Calculated properties

Crystal & Space group & Functional & Remark & Formation energy [eV per atom] \\
\hline
Ni2TeSe3 & No. 166 & SevenNet-l3i5 (machine-learned potential) & doubtful: it includes the strain energy of another functional's geometry & -0.23 \\
Ru2IrCuAl2 & No. 123 & DFT-PBEsol & - & -0.34 \\
HfTaGe & No. 129 & DFT-HSE06 & doubtful: it includes the strain energy of another functional's geometry & -0.66 \\
Y5SiSe4 & I4/m & DFT-r2SCAN & - & -1.90 \\
CsKNa2TeSe & No. 6 & DFT-PBEsol & - & -1.03 \\
Mo3S5Te & No. 8 & r2SCAN-L & doubtful: it includes the strain energy of another functional's geometry & -0.84 \\
Ba3Pd2Cu2 & No. 12 & vdW-DF2 & doubtful: it includes the strain energy of another functional's geometry & -0.55 \\
NiCu3 & No. 59 & DFT-r2SCAN & - & 0.04 \\
HgZnS2 & No. 122 & DFT (LDA) & - & -0.59 \\
Hf2MoPd & No. 225 & DFT (LDA) & doubtful: it includes the strain energy of another functional's geometry & -0.43 \\
Ag2SnTe3 & No. 43 & DFT (LDA) & doubtful: it includes the strain energy of another functional's geometry & 0.03 \\
Sc2Ge2Se5 & No. 8 & OFR2 & doubtful: it includes the strain energy of another functional's geometry & -1.06 \\
In4AlGaF12 & C2/m & PET-MAD-S 1.6 (machine-learned potential) & - & -2.75 \\
Ca3Hg2As2P2 & No. 8 & DFT-PBEsol & - & -0.73 \\
FrK2Ag3Bi2 & No. 166 & TPSS & doubtful: it includes the strain energy of another functional's geometry & -0.22 \\
Co3PdNi2 & No. 187 & DFT-HSE06 & doubtful: it includes the strain energy of another functional's geometry & 0.03 \\
KLiS & No. 194 & DFT-PBEsol & - & -1.20 \\
CsNaCuP & No. 11 & DFT-HSE06 & - & -0.38 \\
RbTlCdSe2 & No. 12 & DFT-HSE06 & doubtful: it includes the strain energy of another functional's geometry & -0.82 \\
ErIr2Si2 & No. 139 & DFT-PBEsol & - & -1.09 \\
Sc2Pt10SbAs & No. 139 & MS2 & doubtful: it includes the strain energy of another functional's geometry & -0.75 \\
HfZrN2 & No. 59 & DFT (LDA) & doubtful: it includes the strain energy of another functional's geometry & -2.15 \\
Tl3Al3Se4Te2 & No. 8 & PET-OMAD-S+D3(BJ) (machine-learned potential) & - & -0.26 \\
ZnVO3 & No. 63 & TM & - & -1.99 \\
Hf5MoSi4 & No. 83 & SCAN & doubtful: it includes the strain energy of another functional's geometry & -0.78 \\
Sc2Co3Cu4 & Fmmm & BEEF-vdW & doubtful: it includes the strain energy of another functional's geometry & -0.22 \\
Pt2Co4NiAl7 & No. 6 & DFT-r2SCAN & - & -0.73 \\
AuZn5 & No. 189 & vdW-DF-C09 & doubtful: it includes the strain energy of another functional's geometry & -0.13 \\
SiBi4Te7 & No. 164 & rVV10 & - & -0.14 \\
In3GaTeSeS2 & No. 6 & DFT-HSE06 & doubtful: it includes the strain energy of another functional's geometry & -0.50 \\
Mg2YSc3Pd6 & No. 107 & DFT-r2SCAN & - & -0.85 \\
CrMnSe4 & No. 10 & MACE-MPA-0 (machine-learned potential) & doubtful: it includes the strain energy of another functional's geometry & -0.47 \\